According to PBEsol, a (010) slab of LaTaN2O in #11 (3.9 Å film) has an EA of 1.7 eV.

At the HSE06 level, a (100)-oriented film of PtSnSe (about 9 Å thick, with Si for the outermost Sn) shows an EA of 4.6 eV.

At the r2SCAN level, a (100) slab of CdSn2Te3 in #139 (8.8 Å film) shows an EA of 4.2 eV.

According to r2SCAN, a (11-20) slab of ordered In0.4Ga0.6As0.2Sb0.8 in #160 (6.6 Å film) has an EA of 4.5 eV.

At the PBEsol level, a (11-20) slab of Y3ScC2Se2 in #156 (3.7 Å film) shows an EA of 2.4 eV.

According to LDA, a (001)-oriented film of zirconium disulfide (about 13 Å thick) has an EA of 5.7 eV.

According to HSE06, a (010) slab of Ba2CaMoO6 in #12 (11.7 Å film) has an EA of 2.5 eV.

According to PBEsol, a (010) slab of yttrium disulfide in #12 (8.5 Å film) has an EA of 3.3 eV.

At the v2-sregTM level, a (100) slab of ordered Rb0.5Li0.5Cl in #129 (7.1 Å film) shows an EA of 1.4 eV.

At the r2SCAN level, a (11-20) slab of BaPdInGa in #160 (4.5 Å film) shows an EA of 3.2 eV.

According to HISS, a (010) slab of ordered CdS0.4Se0.4Te0.2 in #8 (6.4 Å film) has an EA of 3.7 eV.

At the r2SCAN+D3(BJ) level, a (010) slab of SrYAgSTe2 in #63 (14.3 Å film) shows an EA of 2.2 eV.

According to rVV10, a 2D slab of Mg2Al2Se3Te2 in #164 (2 layers) has an EA of 3.6 eV.

According to HSE06, a (010) slab of LaO2 in #12 (4.1 Å film) has an EA of 0.9 eV.

According to HSE06, a (010) slab of LiMgCl2Br in #11 (11.3 Å film) has an EA of 2.0 eV.

According to r2SCAN, a (100)-oriented film of LaAgAsF (about 8 Å thick (on the ordered crystal's own axes), with Cl for the outermost F) has an EA of 4.1 eV.

At the PBEsol level, a (110) slab of Pb2CdSeTe2 in #12 (4.2 Å film) shows an EA of 3.4 eV.

According to HSE06, a (110) slab of BaAs2Te2Se6 in #2 (8.6 Å film) has an EA of 3.5 eV.

At the LDA level, a (010) slab of ordered Sc0.4In0.4Ga0.2N in #71 (9.1 Å film) shows an EA of 3.8 eV.

At the PBEsol level, the (100) surface of In3Al2PAs4 in Imm2 (8.3 Å film) shows an EA of 4.1 eV.

At the r2SCAN level, a (010) slab of ordered Mg0.5Cd0.5S0.75Se0.25 in #8 (6.2 Å film) shows an EA of 3.4 eV.

According to MS2, a (001) slab of beryllium diphosphide in #92 (4.2 Å film) has an EA of 3.9 eV.

At the r2SCAN+D3(BJ) level, a 2D slab of MgS2C2O6F6 in #148 (1 layer) shows an EA of 0.6 eV.

At the PBEsol level, the (001) surface of SrPo in Fm-3m (16.9 Å film) shows an EA of 2.8 eV.

At the PBEsol level, a (11-20) slab of Sb4Te3 in #166 (8.6 Å film) shows an EA of 4.4 eV.

According to HSE06, a (11-20) slab of thallium hexafluorogermanate in #164 (5.8 Å film) has an EA of 2.3 eV.

At the HSE06 level, a (11-20) slab of KNaPH in #156 (7.4 Å film) shows an EA of 2.0 eV.

According to optPBE-vdW, a (100) slab of ordered Cd0.5Zn0.5O in #33 (8.8 Å film) has an EA of 5.1 eV.

According to SCAN+rVV10, the (100) surface of BeZnS2 in Pna21 (6.2 Å film) has an EA of 2.9 eV.

According to MS0, a (100) slab of BeZn2Te3 in #44 (4.2 Å film) has an EA of 2.9 eV.

According to PBEsol, the (11-20) surface of Cd2HgSSe2 in P3m1 (6.4 Å film) has an EA of 4.3 eV.

At the PBEsol level, a (010) slab of La2STe2 in #36 (8.8 Å film) shows an EA of 2.6 eV.